Calculations on an O atom (bonded to 3 In at 2.12 to 2.22 Å) in a-InZnO (In:Zn = 5:1) (quenched structure 6, no defects) with r²SCAN (remark: such values missed their lab check; a learned potential made the glass) yield a ¹⁷O C_Q of -1.92 MHz and an EFG tensor asymmetry of 0.88. Calculations on NiAl (CsCl prototype) with Al replaced by Mn at the Σ5 [001](210) STGB (5.45 solute atoms/nm²) with LDA + Landauer transport (remark: the same calculation in r2SCAN missed its lab check on pure metals' clean boundaries; what a magnetic solute adds depends strongly on the functional; may not be converged) yield a spin-up specific resistance of 2.01 fΩ m² and a RA of the spin-down channel alone of 2.10 fΩ m². With r²SCAN, we obtain for hafnium- and carbon-doped cubic rocksalt Al0.67Sc0.33N (2.08% of cation sites and 2.08% of anion sites, respectively) (fully relaxed, single Al31Sc16HfCN47 SQS) (remark: not checked against measurements) an a of 4.237 Å. Calculations on acetylacetone (enol) adsorbed on Ge(100)-(2×1), with one SH and one H on each dimer, and every SH on the same side of the row (molecular adsorption, coverage 0.78 nm⁻²) with r2SCAN+rVV10 (remark: not checked against measurements) yield a binding energy to the surface (negative if bound) of -0.54 eV. With RPBE, we obtain for an individual aluminum atom adsorbed on the (111) surface of nickel under an equibiaxial compressive strain of 1.5% (remark: not checked against measurements) a hopping diffusion barrier E_hop along the lowest-barrier direction of 0.058 eV. With HSE06 on r2SCAN geometries, we obtain for an O atom (bonded to 1 In and 3 Zn; 3.60 Å from the defect) at an O vacancy holding one H (charge -1; as H on metal; the missing O was bonded to 1 In and 3 Zn; nearest metals In at 1.7 Å, Zn at 1.9 Å, Zn at 2.0 Å, Zn at 2.2 Å and Zn at 3.1 Å) in a-InZnO (In:Zn = 1:3) (remark: such values missed their lab check; a learned potential made the glass; it may ionize in a larger cell; metals trap two of the electrons, and in HSE06 such forms are almost never as stable as charge +1) a ¹⁷O C_Q of 4.53 MHz. Calculations on a Mn substitutional on Zr (Mn_{Zr}) in baddeleyite (ZrO2) (charge state -2, total spin 5/2, approximate point group C1) with HSE06 yield a N↑ − N↓ summed over all Mn atoms of 4.66 electrons, a N↑ − N↓ summed over all O atoms of 0.29 electrons and a N↑ − N↓ summed over all Zr atoms of 0.04 electrons. With HSE06, we obtain for a Sc substitutional on Hf paired with an interstitial Cu atom (Sc_{Hf}–Cu_{i}) in monoclinic HfO2 (P21/c, #14) (lowest-energy configuration for each charge state) (remark: not checked against measurements) a lowest eigenvalue of the elastic dipole tensor in charge state 0 (positive for lattice expansion) of 3.0 eV, a middle principal value of the elastic dipole tensor Pij at q = 0 (positive = expands the crystal) of 5.4 eV and a largest principal value of the elastic dipole tensor in charge state 0 (positive for lattice expansion) of 10.8 eV. Calculations on the etch step *OH + *OH → *O + H2O(g) (H2O forming from OH and a neighbouring OH; once the site has reacted with 2 HBr) on bare hexagonal La2O3(0001) (1.20 nm² cell) with RPBE//r2SCAN+rVV10 (remark: not checked against measurements; the initial surface may have a lower form; the product is barely a minimum) yield an energy barrier for the back reaction from the adsorbed product complex of 0.02 eV. Calculations on loss of the cyclic CH2CH2CHCHCH2CHCHCH ligand from adsorbed Ir(cyclo-CH2CH2CHCHCH2CHCHCH) to the Ir(100) surface, leaving Ir* with r2SCAN+rVV10//rev-vdW-DF2 (remark: this method puts whole depositions too far uphill) yield a ΔE of reaction with adsorbates at infinite separation of -0.24 eV. Calculations on an O atom (neighbours Ga at 1.88 Å (which has 4 O), In at 2.05 Å (5 O), In at 2.36 Å (7 O), In at 2.44 Å (6 O); 2.31 Å from the defect) at an O vacancy (charge +2; the missing O was bonded to 3 In and 1 Ga; nearest metals In at 2.4 Å, In at 2.4 Å, In at 2.5 Å, Ga at 2.6 Å and Ga at 2.6 Å) in amorphous mixed oxide of indium, gallium and zinc in the atomic proportions 2:3:1 (spectrum broadened by 1 eV, photon energies calibrated using the experimental ZnO peak) with r2SCAN with a full core hole (remark: such values missed their lab check; a learned potential made the glass; includes a lasting rearrangement of the glass) yield an O K-edge XANES onset energy at σ = 0.25 Mb of 531.85 eV, a spectral centroid Ec of the oxygen K-edge absorption in the range 528 to 548 eV of 538.39 eV, an O K-edge NEXAFS peak position (1st of 4) of 533.6 eV, an O K-edge XAS peak position (peak 2 of 4) of 536.5 eV, an O K-edge XANES peak position (peak 3 of 4) of 538.9 eV and a position of the 4th of 4 absorption peaks at the O K edge of 543.7 eV. With harmonic transition-state theory on optB88-vdW//rev-vdW-DF2, we obtain for the reaction Ni(EtCp)2* → Ni(EtCp)* + (EtCp)* on Ni/Si-terminated NiSi(010) (axes b < a < c) (remark: the same calculation in rev-vdW-DF2 missed its lab check on barriers; DFT didn't follow the whole path) a log10(k1/s⁻¹), forward step, T = 200 °C of 0.0, a log10(k1/s⁻¹), forward step, T = 300 °C of 2.3, a log10(k1/s⁻¹), forward step, T = 400 °C of 3.9, a base-10 logarithm of the per-site reverse rate constant in s⁻¹ at 300 °C and unit coverages of -16.3 and a log10 of the reaction probability per gas-surface collision at 300 °C of 0.0. With r²SCAN, we obtain for an O substitutional on C paired with a S substitutional on C (O_{C}–S_{C}) in 4H-SiC (P63mc, #186) (4H phase, 0 charge state, occupying two C sites, one coordinated by 4 Si at 1.89 Å and the other by 4 Si at 1.88–1.90 Å) (remark: such values missed their lab check; the frozen core may make Si's shifts 10 to 20% too large) an initial-state shift in Si 2p core-electron binding energy (ΔCEBE) from its perfect-crystal value, for a single atom 3.2 Å from the defect center of 0.50 eV and an initial-state shift in Si 2p core-electron binding energy (ΔCEBE) from its perfect-crystal value, for a single atom 3.6 Å from the defect center of -0.55 eV. Calculations on the etch step PF3(g) → F (on 2 Mg) + PF2 (on 2 Mg and 1 O), with the surface's Mg-O parted (PF3 breaking its P-F bond) on bare MgO(100) (1.41 nm² cell) with r2SCAN+rVV10 (remark: the saddle covers only a later part of the step; the saddle may be that of another motion; charges from the smooth valence density) yield a Bader charge of the reacting Mg atom at the transition state of 1.69 e, a Bader charge of the reacting O atom at the transition state of -1.61 e, a Bader charge of the reacting P atom at the transition state of 2.32 e and a Bader charge of the reacting F atom at the transition state of -0.90 e. With RPBE ΔSCF on r2SCAN+rVV10 geometries, we obtain for an I atom (bonded to H, and to Cu of the surface) of intact adsorbed HI on bare Cu(111) surface (adsorbed at a surface density of 1.14 × 10¹⁴ per cm²) (remark: not checked against measurements; at best metastable, as a reacted form is lower) a BE(I 3d5/2) + Φ(adsorbate-free surface) − BE(I 3d5/2, I bonded to H in HI gas) of -2.19 eV. With r2SCAN+rVV10, we obtain for zinc-blende-type GaN alloyed with Be and Sn at cation fractions of 12.5% and 12.5%, respectively (fully relaxed, single Ga36Be6Sn6N48 SQS) an ECN(N) of 3.9 and a mean bond length around N of 1.937 Å. Calculations on an In atom (neighbours O at 2.06, 2.07, 2.15, 2.27 and 2.36 Å; nearest metal Zn at 3.05 Å; 5.45 Å from the defect) at an O vacancy holding one H (charge 0; as H on metal; the missing O was bonded to 2 In, 1 Ga and 1 Zn; nearest metals In at 2.1 Å, Zn at 2.2 Å, In at 2.3 Å, Ga at 3.2 Å and Ga at 3.4 Å) in amorphous InGaZnO4 (cooled at 270 K/ps) with HSE06 on r2SCAN geometries (remark: a learned potential made the glass; it may ionize in a larger cell; this form is never the stable one in HSE06) yield a s-like net spin within the atom's PAW radius of 0.003 electrons, a l = 1 projected spin population in the atom's PAW augmentation sphere of 0.001 electrons and a local d spin magnetization in the PAW sphere of 0.000 electrons. With r²SCAN, we obtain for a Ga atom (bonded to 5 O; 3.72 Å from the defect) at an O vacancy with one H 2.3 Å away (charge -1; as H on metal; the missing O was bonded to 3 Ga; the metals nearest to the vacant site are Ga at 1.0 Å, Ga at 1.7 Å, Ga at 3.0 Å, Ga at 3.5 Å and Ga at 3.6 Å) in Ga2O3 in the amorphous state (remark: not checked against measurements; a learned potential made the glass; metals trap two of the electrons; includes a lasting rearrangement of the glass; without the cell's charged background, about 0.2 eV higher per unit of positive charge; with the core hole its sign may differ) an initial-state ΔBE(Ga 1s) vs. the Ga mean in the defect-free film of -0.10 eV and a Ga 1s binding energy shift in the initial-state approximation, relative to the same atom without the defect of -0.04 eV. With r²SCAN, we obtain for a Si vacancy near the interface of HfO2/SiO2 on Si0.75Ge0.25(001) strained to Si (4.5 Å into the Si0.75Ge0.25 from interface 4, the lower (001) face of Si0.75Ge0.25 against SiO2, at a site bonded to 1 Ge + 3 Si, Fermi level at the VBM of Si0.75Ge0.25, against Si) (remark: one site in one model; includes a wider rearrangement of the stack; not checked against measurements) a formation energy, charge state 0 of 3.16 eV. Calculations on interstitial Li in zinc-blende GeSi (F-43m) (ordered model, charge +1) with PBEsol (partly with r2SCAN force constants) + T-matrix (remark: not checked against measurements; the real, disordered material conducts heat much less well) yield a lowest frequency of resonant phonon scattering, identified from phase shifts, sharp or broad of 4.4 THz. With DD-PBE0 on HSE06 geometries, we obtain for Au at a substitutional site paired with Se at a substitutional site (Au_{Si}–Se_{Si}) in Si-I (charge +1, spin 1, about C3v symmetry, nucleus: Si with 4 Si at 2.34 to 2.36 Å, 3.86 Å from the atom with the most spin, mean of 6 alike) (remark: the ground state is unsure; the isotropic part lacks core polarization) an isotropic hyperfine constant a(²⁹Si) of -7.11 MHz and an anisotropic HF interaction constant b for ²⁹Si (defined by A∥ = a + 2b) of -2.12 MHz. With r²SCAN, we obtain for Si on As's site next to interstitial H in cubic BAs (F-43m) (charge 0, Cs symmetry, local vibrational mode: the 7th highest of 9, in a phonon gap) a fraction of the mode's kinetic energy on a B atom 1.22 Å from the defect's H atom of 0.57, a kinetic energy distribution (KED) fraction for the H atom in the defect of 0.15, a fraction of the mode's kinetic energy on a nearby As atom (larger contribution of 2 such atoms) of 0.09, a kinetic energy distribution (KED) fraction for the Si atom in the defect of 0.06 and a modal KE fraction (nearby As, lower value of 2) of 0.02. Calculations on Si on Hf's site next to a vacancy of O in HfSiO4 (I41/amd) (charge -2, atom: Si with 3 O at 1.89 to 2.02 Å, part of the defect) with r2SCAN ΔSCF (remark: such values missed their lab check; the frozen core may make Si's shifts 10 to 20% too large) yield a Si 2p binding energy shift with respect to the pristine bulk of -1.69 eV, a Si 2p initial-state CLS vs. defect-free bulk of -1.67 eV and a screening contribution to the Si 2p binding-energy shift with respect to the pristine crystal of -0.02 eV. With rev-vdW-DF2, we obtain for solid Fe(C8H7F3NOS)2 (C8H7F3NOS has SMILES Cc1nc(C=C([O-])C(F)(F)F)sc1C) (molecular crystal in the C2/c structure, primitive cell of 4 formula units) a Fe-O bond length (avg.) of 1.907 Å, a Fe-N bond length (avg.) of 2.021 Å, a shortest F···H contact between neighbouring molecules of 2.39 Å, a shortest S···O contact between neighbouring molecules of 3.18 Å, a shortest C···H contact between neighbouring molecules of 2.76 Å and a shortest Fe···S contact between neighbouring molecules of 3.61 Å. With rev-vdW-DF2, we obtain for hydrogen transfer from cyclo[C(CH3)CH2CH2CH2CH]* to the Al-terminated D0_23-ZrAl3(110) surface, giving cyclo[C(CH3)CH2CH2CHCH]* + H* (remark: not checked against measurements) a ΔE of reaction with adsorbates at infinite separation of 0.08 eV. With transition-state theory on rev-vdW-DF2//r2SCAN+rVV10, we obtain for the reaction GaCl(g) + H* → GaHCl* (insertion in a surface bond) at a surface In atom on hydrogen-covered InN(0001) (0.75 ML H coverage, 1.30 nm² surface cell) (remark: not checked against measurements) a decadic logarithm of the rate per available site in 1/s, from the gas phase over the barrier, at 1 Torr and 550 °C of 2.7, a decadic logarithm of the rate per available site in 1/s, from the gas phase over the barrier, at 1 Torr and 700 °C of 2.6, a log10 of the rate coefficient in s⁻¹ for crossing the barrier out of the adsorbed state at 400 °C of 2.7, a log10 of the rate coefficient in s⁻¹ for crossing the barrier out of the adsorbed state at 550 °C of 4.5 and a log10 of the rate coefficient in s⁻¹ for crossing the barrier out of the adsorbed state at 700 °C of 5.7. Calculations on an interstitial Mo atom (Mo_{i}) in ordered Mg0.5Zn0.5Se (P-4m2, #115) (ordered phase of the alloy) with HSE06 yield a d_min(Mo–Se), q = +3 of 2.69 Å, a d_min(Mo–Se), q = +2 of 2.64 Å, a d_min(Mo–Zn), q = +1 of 2.60 Å, a d_min(Mo–Zn), q = 0 of 2.57 Å and a d_min(Mo–Zn), q = -1 of 2.52 Å. Calculations on an interstitial W atom (W_{i}) in alpha-GaN (charge +2, spin 1, about Cs symmetry, nucleus: Ga with 4 N at 1.90 to 2.00 Å, 2.84 Å from the atom with the most spin, mean of 2 alike) with DD-PBE0 on HSE06 geometries (remark: the isotropic part lacks core polarization) yield a ⁶⁹Ga isotropic hyperfine coupling of 33.1 MHz and a ⁶⁹Ga anisotropic hyperfine parameter b (A∥ = a + 2b) of 2.00 MHz. Calculations on the reaction Rh(Me-amd)(CO)2* → Rh(CO)2* + Me-amd* on Rh(111) precovered with 5.1 C2H5 per nm² (1.57 nm² cell, Me-amd: N,N'-dimethylacetamidinate) with harmonic transition-state theory on optB88-vdW//rev-vdW-DF2 (remark: the same calculation in rev-vdW-DF2 missed its lab check on clean surfaces' barriers; a ligand is bound by another atom than usual; no saddle, and the path may rise further; may be too fast, as any rise to the separated fragments isn't counted) yield a log10(k1/s⁻¹), forward step, T = 200 °C of -3.7, a log10(k1/s⁻¹), forward step, T = 300 °C of -1.0 and a log10(k1/s⁻¹), forward step, T = 400 °C of 0.8. With DD-PBE0 on HSE06 geometries, we obtain for Cd on Ga's site next to O on P's site in zinc-blende GaP (F-43m) (charge -1, spin 1/2, about C3v symmetry, nucleus: Cd with 1 O at 2.43 Å and 3 P at 2.52 Å, part of the defect, 3.49 Å from the atom with the most spin) (remark: this charge is never the stable one; probably depends on the cell's size) a net spin within the atom's Voronoi cell of 0.054 electrons. With RPBE on r2SCAN geometries, we obtain for vacancy-mediated Nb diffusion in MoSi2 (I4/mmm, #139) (replacing molybdenum, with a molybdenum-site vacancy as its partner) (remark: not checked against measurements; may not be converged with the cell's size; a structure wasn't relaxed in its final electronic state) a solute–vacancy binding enthalpy at 0 K (positive when the pair is bound) of 0.03 eV. Calculations on a single Mg adatom at a triangular-microfacet step edge (B step) on the (0001) face of Zn with transition-state theory on r2SCAN+rVV10 (remark: this method missed its lab check on barriers) yield a periphery-diffusion hopping rate per path along the foot of the step at 25 °C of 4e+09 s⁻¹, a periphery-diffusion hopping rate per path along the foot of the step at 100 °C of 1.5e+10 s⁻¹ and a periphery-diffusion hopping rate per path along the foot of the step at 250 °C of 7.1e+10 s⁻¹.